Relaxed structures from a DFT study of Ti(C6H6)2(NH3) adsorbed on N/Ti-terminated TiN(100)

They can include metastable forms and reference structures, such as a clean host or a free molecule. Learned potentials proposed many of the starting structures, and made any amorphous part.

A slab (C12H15N61Ti61), relaxed in rev-vdW-DF2 with the first 60 atoms held:
149
Lattice="12.3329 0 0 -5.8037 10.882 0 0 0 27.5" pbc="T T F"
N 0.01 0 6
Ti 7.627 0.363 6
N 2.912 0.726 6
Ti 10.529 1.088 6
N 5.814 1.451 6
Ti 1.098 1.814 6
N 8.716 2.176 6
Ti 4 2.539 6
N -0.715 2.902 6
Ti 6.902 3.265 6
N 2.186 3.627 6
Ti 9.804 3.99 6
N 5.088 4.353 6
Ti 0.373 4.715 6
N 7.99 5.078 6
Ti 3.275 5.441 6
N -1.441 5.804 6
Ti 6.177 6.167 6
N 1.461 6.529 6
Ti -3.255 6.892 6
N 4.363 7.255 6
Ti -0.353 7.617 6
N 7.265 7.98 6
Ti 2.549 8.343 6
N -2.166 8.706 6
Ti 5.451 9.068 6
N 0.736 9.431 6
Ti -3.98 9.794 6
N 3.637 10.156 6
Ti -1.078 10.519 6
Ti 0.01 0 8.115
N 7.627 0.363 8.115
Ti 2.912 0.726 8.115
N 10.529 1.088 8.115
Ti 5.814 1.451 8.115
N 1.098 1.814 8.115
Ti 8.716 2.176 8.115
N 4 2.539 8.115
Ti -0.715 2.902 8.115
N 6.902 3.265 8.115
Ti 2.186 3.627 8.115
N 9.804 3.99 8.115
Ti 5.088 4.353 8.115
N 0.373 4.715 8.115
Ti 7.99 5.078 8.115
N 3.275 5.441 8.115
Ti -1.441 5.804 8.115
N 6.177 6.167 8.115
Ti 1.461 6.529 8.115
N -3.255 6.892 8.115
Ti 4.363 7.255 8.115
N -0.353 7.617 8.115
Ti 7.265 7.98 8.115
N 2.549 8.343 8.115
Ti -2.166 8.706 8.115
N 5.451 9.068 8.115
Ti 0.736 9.431 8.115
N -3.98 9.794 8.115
Ti 3.637 10.156 8.115
N -1.078 10.519 8.115
N 0.009 0 10.247
Ti 7.627 0.362 10.225
N 2.912 0.726 10.248
Ti 10.529 1.089 10.223
N 5.814 1.451 10.248
Ti 1.098 1.813 10.223
N 8.716 2.178 10.248
Ti 4.001 2.539 10.222
N -0.716 2.902 10.246
Ti 6.903 3.264 10.223
N 2.186 3.627 10.246
Ti 9.806 3.995 10.228
N 5.089 4.352 10.247
Ti 0.37 4.716 10.227
N 7.99 5.077 10.246
Ti 3.275 5.441 10.224
Ti 6.177 6.166 10.223
N 1.462 6.528 10.241
Ti -3.252 6.889 10.227
N 4.363 7.255 10.248
Ti -0.353 7.617 10.233
N 7.264 7.979 10.247
Ti 2.547 8.344 10.229
N -2.168 8.706 10.241
Ti 5.45 9.069 10.222
N 0.735 9.431 10.239
Ti -3.981 9.794 10.224
N 3.637 10.157 10.248
Ti -1.077 10.519 10.228
N -1.44 5.805 10.254
Ti 0.011 -0.001 12.243
Ti 2.911 0.727 12.242
Ti 5.813 1.455 12.242
Ti 8.716 2.177 12.243
Ti -0.717 2.897 12.24
Ti 2.189 3.623 12.241
Ti 5.087 4.354 12.243
Ti 7.986 5.075 12.239
Ti 1.47 6.521 12.233
Ti 4.365 7.255 12.242
Ti 7.26 7.98 12.242
Ti -2.18 8.71 12.232
Ti 0.742 9.443 12.235
Ti 3.641 10.157 12.242
Ti -1.44 5.802 12.265
N 7.628 0.365 12.398
N 10.53 1.088 12.394
N 1.098 1.813 12.394
N 4 2.539 12.393
N 6.901 3.265 12.393
N 9.803 3.989 12.401
N 0.376 4.714 12.38
N 3.275 5.44 12.393
N 6.176 6.166 12.393
N -3.258 6.894 12.381
N -0.353 7.619 12.394
N 2.549 8.342 12.404
N 5.451 9.068 12.393
N -3.981 9.793 12.395
N -1.079 10.519 12.402
H -0.011 8.218 14.301
H 0.303 4.546 14.78
H -3.179 6.409 14.773
H 1.961 6.412 14.959
H -2.571 8.82 15.001
N 0.202 8.579 15.249
H 1.214 8.708 15.321
H -0.24 9.497 15.346
C 0.457 5.05 15.733
C -2.83 6.793 15.73
C 1.421 6.077 15.851
C -2.536 8.166 15.88
Ti -0.684 6.869 16.672
H 9.28 4.917 16.812
H -0.935 3.811 16.857
C -0.234 4.642 16.906
C -2.766 5.964 16.884
C 1.646 6.749 17.082
H 2.341 7.588 17.125
C -2.105 8.707 17.12
H -1.809 9.755 17.186
C -2.408 6.52 18.149
C 0.036 5.272 18.157
C 0.936 6.372 18.243
C -2.014 7.883 18.263
H -2.419 5.891 19.034
H -0.46 4.915 19.056
H 1.136 6.853 19.198
H -1.731 8.3 19.228

A slab (C12H15N61Ti61), relaxed in rev-vdW-DF2 with the first 60 atoms held:
149
Lattice="12.3329 0 0 -5.8037 10.882 0 0 0 27.5" pbc="T T F"
N 0.01 0 6
Ti 7.627 0.363 6
N 2.912 0.726 6
Ti 10.529 1.088 6
N 5.814 1.451 6
Ti 1.098 1.814 6
N 8.716 2.176 6
Ti 4 2.539 6
N -0.715 2.902 6
Ti 6.902 3.265 6
N 2.186 3.627 6
Ti 9.804 3.99 6
N 5.088 4.353 6
Ti 0.373 4.715 6
N 7.99 5.078 6
Ti 3.275 5.441 6
N -1.441 5.804 6
Ti 6.177 6.167 6
N 1.461 6.529 6
Ti -3.255 6.892 6
N 4.363 7.255 6
Ti -0.353 7.617 6
N 7.265 7.98 6
Ti 2.549 8.343 6
N -2.166 8.706 6
Ti 5.451 9.068 6
N 0.736 9.431 6
Ti -3.98 9.794 6
N 3.637 10.156 6
Ti -1.078 10.519 6
Ti 0.01 0 8.115
N 7.627 0.363 8.115
Ti 2.912 0.726 8.115
N 10.529 1.088 8.115
Ti 5.814 1.451 8.115
N 1.098 1.814 8.115
Ti 8.716 2.176 8.115
N 4 2.539 8.115
Ti -0.715 2.902 8.115
N 6.902 3.265 8.115
Ti 2.186 3.627 8.115
N 9.804 3.99 8.115
Ti 5.088 4.353 8.115
N 0.373 4.715 8.115
Ti 7.99 5.078 8.115
N 3.275 5.441 8.115
Ti -1.441 5.804 8.115
N 6.177 6.167 8.115
Ti 1.461 6.529 8.115
N -3.255 6.892 8.115
Ti 4.363 7.255 8.115
N -0.353 7.617 8.115
Ti 7.265 7.98 8.115
N 2.549 8.343 8.115
Ti -2.166 8.706 8.115
N 5.451 9.068 8.115
Ti 0.736 9.431 8.115
N -3.98 9.794 8.115
Ti 3.637 10.156 8.115
N -1.078 10.519 8.115
N 0.011 -0.001 10.247
Ti 7.625 0.368 10.231
N 2.914 0.726 10.249
Ti 10.529 1.088 10.226
N 5.814 1.451 10.245
Ti 1.1 1.812 10.223
N 8.716 2.176 10.242
Ti 4.007 2.542 10.232
N -0.716 2.902 10.248
Ti 6.901 3.267 10.214
N 2.187 3.627 10.248
Ti 9.797 3.99 10.232
N 5.087 4.353 10.244
Ti 0.371 4.717 10.223
N 7.99 5.078 10.246
Ti 3.277 5.439 10.228
N -1.443 5.803 10.249
Ti 6.178 6.158 10.234
N 1.461 6.529 10.248
Ti -3.257 6.887 10.229
N 4.363 7.254 10.248
Ti -0.354 7.619 10.221
N 7.265 7.977 10.249
Ti 2.547 8.344 10.223
N -2.167 8.706 10.249
Ti 5.453 9.067 10.224
N 0.735 9.433 10.249
Ti -3.979 9.792 10.22
N 3.637 10.157 10.248
Ti -1.076 10.523 10.229
Ti 0.01 0 12.242
Ti 2.912 0.724 12.241
Ti 8.713 2.177 12.247
Ti -0.715 2.9 12.241
Ti 2.185 3.628 12.24
Ti -1.441 5.804 12.242
Ti 1.46 6.529 12.242
Ti 4.36 7.254 12.241
Ti 7.266 7.98 12.242
Ti -2.166 8.706 12.244
Ti 0.734 9.433 12.243
Ti 3.639 10.157 12.241
Ti 5.82 1.462 12.26
N 6.904 3.264 12.303
Ti 5.091 4.348 12.26
Ti 7.986 5.066 12.267
N 7.629 0.359 12.388
N 10.531 1.087 12.403
N 1.098 1.814 12.397
N 3.992 2.537 12.383
N 9.81 3.989 12.387
N 0.373 4.715 12.396
N 3.272 5.442 12.405
N 6.174 6.173 12.381
N -3.253 6.894 12.404
N -0.352 7.617 12.396
N 2.549 8.343 12.396
N 5.451 9.068 12.397
N -3.981 9.794 12.396
N -1.079 10.519 12.405
H 5.221 1.502 15.133
C 5.941 2.324 15.08
C 5.451 3.669 15.138
C 7.783 4.453 15.072
H 8.501 5.273 15.07
H 6.039 5.774 15.14
H 7.672 0.995 15.215
C 7.327 2.028 15.196
H 9.332 2.905 15.225
C 8.26 3.102 15.213
H 4.378 3.867 15.167
C 6.384 4.742 15.168
Ti 6.885 3.468 16.964
H 8.891 5.851 17.081
H 4.388 1.976 17.233
H 5.603 0.897 17.476
H 9.879 3.625 17.636
N 5.286 1.842 17.704
C 8.322 5.147 17.684
H 6.541 6.414 17.761
C 8.882 3.88 17.991
C 6.981 5.461 18.049
H 5.108 1.865 18.711
C 8.179 2.987 18.851
C 6.3 4.59 18.946
H 8.632 2.048 19.163
H 5.303 4.846 19.303
C 6.941 3.413 19.389
H 6.408 2.743 20.067

A slab (C12H15N61Ti61), relaxed in rev-vdW-DF2 with the first 60 atoms held:
149
Lattice="12.3329 0 0 -5.8037 10.882 0 0 0 27.5" pbc="T T F"
N 0.01 0 6
Ti 7.627 0.363 6
N 2.912 0.726 6
Ti 10.529 1.088 6
N 5.814 1.451 6
Ti 1.098 1.814 6
N 8.716 2.176 6
Ti 4 2.539 6
N -0.715 2.902 6
Ti 6.902 3.265 6
N 2.186 3.627 6
Ti 9.804 3.99 6
N 5.088 4.353 6
Ti 0.373 4.715 6
N 7.99 5.078 6
Ti 3.275 5.441 6
N -1.441 5.804 6
Ti 6.177 6.167 6
N 1.461 6.529 6
Ti -3.255 6.892 6
N 4.363 7.255 6
Ti -0.353 7.617 6
N 7.265 7.98 6
Ti 2.549 8.343 6
N -2.166 8.706 6
Ti 5.451 9.068 6
N 0.736 9.431 6
Ti -3.98 9.794 6
N 3.637 10.156 6
Ti -1.078 10.519 6
Ti 0.01 0 8.115
N 7.627 0.363 8.115
Ti 2.912 0.726 8.115
N 10.529 1.088 8.115
Ti 5.814 1.451 8.115
N 1.098 1.814 8.115
Ti 8.716 2.176 8.115
N 4 2.539 8.115
Ti -0.715 2.902 8.115
N 6.902 3.265 8.115
Ti 2.186 3.627 8.115
N 9.804 3.99 8.115
Ti 5.088 4.353 8.115
N 0.373 4.715 8.115
Ti 7.99 5.078 8.115
N 3.275 5.441 8.115
Ti -1.441 5.804 8.115
N 6.177 6.167 8.115
Ti 1.461 6.529 8.115
N -3.255 6.892 8.115
Ti 4.363 7.255 8.115
N -0.353 7.617 8.115
Ti 7.265 7.98 8.115
N 2.549 8.343 8.115
Ti -2.166 8.706 8.115
N 5.451 9.068 8.115
Ti 0.736 9.431 8.115
N -3.98 9.794 8.115
Ti 3.637 10.156 8.115
N -1.078 10.519 8.115
N 0.011 0 10.248
Ti 7.623 0.362 10.236
N 2.911 0.726 10.248
Ti 10.531 1.088 10.224
Ti 1.098 1.815 10.224
N 8.716 2.177 10.244
Ti 4.005 2.537 10.229
N -0.715 2.903 10.247
Ti 6.897 3.258 10.227
N 2.188 3.627 10.249
Ti 9.805 3.992 10.222
N 5.088 4.353 10.245
Ti 0.372 4.717 10.223
N 7.989 5.077 10.247
Ti 3.275 5.441 10.223
N -1.441 5.805 10.247
Ti 6.177 6.167 10.223
N 1.461 6.53 10.248
Ti -3.255 6.892 10.22
N 4.362 7.255 10.248
Ti -0.352 7.62 10.226
N 7.265 7.98 10.247
Ti 2.547 8.345 10.23
N -2.167 8.707 10.242
Ti 5.452 9.068 10.223
N 0.735 9.431 10.242
Ti -3.982 9.794 10.224
N 3.638 10.157 10.243
Ti -1.075 10.523 10.226
N 5.814 1.449 10.251
Ti 0.013 0.001 12.243
Ti 2.911 0.726 12.242
Ti 8.722 2.187 12.232
Ti -0.713 2.903 12.242
Ti 2.187 3.627 12.243
Ti 5.087 4.357 12.239
Ti 7.99 5.083 12.241
Ti -1.442 5.803 12.241
Ti 1.462 6.528 12.242
Ti 4.363 7.254 12.243
Ti 7.263 7.98 12.242
Ti -2.176 8.704 12.234
Ti 0.727 9.432 12.243
Ti 3.648 10.152 12.236
Ti 5.808 1.439 12.267
N 7.632 0.366 12.406
N 10.531 1.09 12.399
N 1.098 1.815 12.396
N 4 2.539 12.4
N 6.907 3.269 12.376
N 9.804 3.991 12.396
N 0.374 4.716 12.394
N 3.274 5.442 12.394
N 6.176 6.167 12.393
N -3.256 6.892 12.39
N -0.355 7.614 12.381
N 2.548 8.344 12.411
N 5.452 9.069 12.397
N -3.981 9.794 12.397
N -1.086 10.513 12.376
H 8.084 0.16 14.448
H 5.942 2.674 14.46
H -0.24 8.77 14.491
H -2.21 10.145 15.262
H 2.664 9.724 15.368
N 2.423 10.718 15.42
C 6.024 2.341 15.494
H 8.178 2.532 15.534
C -0.292 9.119 15.524
H 9.037 0.326 15.807
H 3.876 2.123 15.804
C -1.407 9.895 15.956
C 7.284 2.35 16.138
H 1.551 8.146 16.089
C 4.86 2.086 16.272
C 0.688 8.713 16.451
Ti 6.206 0.238 16.578
C -1.548 10.127 17.355
C 7.429 2.002 17.501
C 4.986 1.899 17.669
H -2.439 10.633 17.722
C 0.669 9.148 17.798
H 8.416 1.949 17.961
C 6.267 1.75 18.278
H 4.093 1.763 18.275
C -0.49 9.84 18.253
H 1.454 8.861 18.495
H 6.35 1.564 19.347
H -0.585 10.108 19.304

A slab (C12H15N61Ti61), relaxed in rev-vdW-DF2 with the first 60 atoms held:
149
Lattice="12.3329 0 0 -5.8037 10.882 0 0 0 27.5" pbc="T T F"
N 0.01 0 6
Ti 7.627 0.363 6
N 2.912 0.726 6
Ti 10.529 1.088 6
N 5.814 1.451 6
Ti 1.098 1.814 6
N 8.716 2.176 6
Ti 4 2.539 6
N -0.715 2.902 6
Ti 6.902 3.265 6
N 2.186 3.627 6
Ti 9.804 3.99 6
N 5.088 4.353 6
Ti 0.373 4.715 6
N 7.99 5.078 6
Ti 3.275 5.441 6
N -1.441 5.804 6
Ti 6.177 6.167 6
N 1.461 6.529 6
Ti -3.255 6.892 6
N 4.363 7.255 6
Ti -0.353 7.617 6
N 7.265 7.98 6
Ti 2.549 8.343 6
N -2.166 8.706 6
Ti 5.451 9.068 6
N 0.736 9.431 6
Ti -3.98 9.794 6
N 3.637 10.156 6
Ti -1.078 10.519 6
Ti 0.01 0 8.115
N 7.627 0.363 8.115
Ti 2.912 0.726 8.115
N 10.529 1.088 8.115
Ti 5.814 1.451 8.115
N 1.098 1.814 8.115
Ti 8.716 2.176 8.115
N 4 2.539 8.115
Ti -0.715 2.902 8.115
N 6.902 3.265 8.115
Ti 2.186 3.627 8.115
N 9.804 3.99 8.115
Ti 5.088 4.353 8.115
N 0.373 4.715 8.115
Ti 7.99 5.078 8.115
N 3.275 5.441 8.115
Ti -1.441 5.804 8.115
N 6.177 6.167 8.115
Ti 1.461 6.529 8.115
N -3.255 6.892 8.115
Ti 4.363 7.255 8.115
N -0.353 7.617 8.115
Ti 7.265 7.98 8.115
N 2.549 8.343 8.115
Ti -2.166 8.706 8.115
N 5.451 9.068 8.115
Ti 0.736 9.431 8.115
N -3.98 9.794 8.115
Ti 3.637 10.156 8.115
N -1.078 10.519 8.115
Ti 7.631 0.357 10.232
N 2.911 0.726 10.247
Ti 10.527 1.085 10.229
N 5.815 1.45 10.248
Ti 1.097 1.814 10.22
N 8.716 2.174 10.249
Ti 3.998 2.539 10.223
N -0.715 2.902 10.249
Ti 6.905 3.263 10.223
N 2.187 3.63 10.249
Ti 9.806 3.989 10.222
N 5.088 4.353 10.248
Ti 0.375 4.72 10.229
N 7.99 5.078 10.248
Ti 3.274 5.45 10.232
N -1.439 5.804 10.249
Ti 6.173 6.168 10.228
N 1.461 6.529 10.245
Ti -3.252 6.89 10.223
N 4.364 7.253 10.243
Ti -0.346 7.617 10.231
N 7.264 7.98 10.248
Ti 2.552 8.342 10.214
N -2.166 8.705 10.248
Ti 5.443 9.064 10.233
N 0.735 9.431 10.243
Ti -3.981 9.795 10.224
N 3.637 10.156 10.246
Ti -1.078 10.519 10.225
N -5.796 10.88 10.249
Ti 0.01 0.001 12.242
Ti 2.912 0.725 12.242
Ti 5.813 1.45 12.241
Ti 8.717 2.175 12.243
Ti -0.715 2.902 12.244
Ti 2.186 3.626 12.241
Ti 5.091 4.351 12.239
Ti 7.991 5.077 12.243
Ti -1.438 5.803 12.243
Ti 7.266 7.977 12.24
Ti -2.166 8.707 12.241
Ti 0.737 9.43 12.245
Ti 1.468 6.54 12.264
Ti 4.357 7.255 12.262
N 2.548 8.345 12.306
Ti 3.631 10.147 12.264
N 7.625 0.366 12.393
N 10.531 1.089 12.403
N 1.099 1.813 12.395
N 4.001 2.538 12.397
N 6.902 3.264 12.396
N 9.804 3.99 12.396
N 0.373 4.714 12.405
N 3.276 5.43 12.377
N 6.178 6.164 12.406
N -3.254 6.892 12.396
N -0.356 7.618 12.39
N 5.458 9.07 12.379
N -3.98 9.793 12.397
N -1.08 10.52 12.402
H 1.648 6.02 15.098
H 4.152 6.205 15.095
C 2.11 7.012 15.059
C 3.54 7.109 15.092
H 5.238 8.489 15.124
C 3.322 9.555 15.118
H 3.784 10.542 15.136
H 0.198 8.059 15.246
C 1.283 8.157 15.226
C 4.154 8.388 15.159
C 1.897 9.44 15.263
H 1.287 10.342 15.303
H 2.572 5.346 17.016
Ti 2.805 8.274 16.972
H 9.878 0.228 17.187
H 1.174 5.938 17.642
H 7.429 0.137 17.673
N 2.191 6.048 17.655
C 3.672 10.278 17.761
H 5.588 9.232 17.883
C 2.277 10.223 18.028
C 4.53 9.207 18.136
H 2.506 5.803 18.597
C 1.75 9.18 18.846
C 4.011 8.193 18.988
H 0.699 9.174 19.126
H 4.662 7.391 19.336
C 2.654 8.235 19.383
H 2.259 7.437 20.015
